[transition-state theory on rev-vdW-DF2//r2SCAN+rVV10] methylated amorphous SiO2 with 2.8 Si-CH3/nm² and 1.4 OH/nm² (model of SiOCH), H2O adsorbed on a full inhibitor layer of bis(dimethylamino)dimethylsilane (bound by SiMe2(NMe2)2 + H* → SiC4H12N* + C2H7N; 0.7 per nm²), slab cell with a surface area of 1.45 nm² (remark: r2SCAN+rVV10 missed its lab check on layers' densities and losses; one patch of a glass that a learned potential made; the slab may have a lower form): Arrhenius Ea for molecular desorption at 250 °C = 0.16 eV, log10(k_des/s⁻¹) for molecular desorption at 150 °C = 12.5, log10(k_des/s⁻¹) for molecular desorption at 250 °C = 12.9
[transition-state theory on rev-vdW-DF2//r2SCAN+rVV10] β-Si3N4(0001) with 6.0 OH and 6.0 NH per nm², tricarbonyl(cycloheptatriene)molybdenum adsorbed, 1.50 nm² cell (remark: not checked against measurements; the slab has a lower form): Arrhenius Ea for molecular desorption at 250 °C = 0.54 eV, log10(k_des/s⁻¹) for molecular desorption at 150 °C = 11.7, log10(k_des/s⁻¹) for molecular desorption at 250 °C = 12.9